Calculated properties

compound & space group & functional & result \\
\hline
tetragonal Cl5 Hg2 Nb1 & I4mm & r²SCAN+rVV10 & Hg 5d partial density of states at the Fermi level per eV per Hg atom 0.004; Nb 4d partial density of states at the Fermi level per eV per Nb atom 1.00; Cl 3p partial density of states at the Fermi level per eV per Cl atom 0.095 \\
UWB4 & Pbam & DFT-r2SCAN & U 6d partial density of states at the Fermi level per eV per U atom 0.17; U 5f partial density of states at the Fermi level per eV per U atom 1.34; W 5d partial density of states at the Fermi level per eV per W atom 0.54; B 2p partial density of states at the Fermi level per eV per B atom 0.051 \\
cubic Au1 Ni1 Sn1 & F$\bar{4}$3m & DFT-r2SCAN & Ni 3d partial density of states at the Fermi level per eV per Ni atom 0.63; Au 5d partial density of states at the Fermi level per eV per Au atom 0.13; Sn 5s partial density of states at the Fermi level per eV per Sn atom 0.087; Sn 5p partial density of states at the Fermi level per eV per Sn atom 0.46 \\
La2NiIrGa & P4/nmm & DFT-r2SCAN & La 5d partial density of states at the Fermi level per eV per La atom 0.75; La 4f partial density of states at the Fermi level per eV per La atom 0.064; Ni 3d partial density of states at the Fermi level per eV per Ni atom 0.73; Ir 5d partial density of states at the Fermi level per eV per Ir atom 0.12; Ga 4s partial density of states at the Fermi level per eV per Ga atom 0.026; Ga 4p partial density of states at the Fermi level per eV per Ga atom 0.55 \\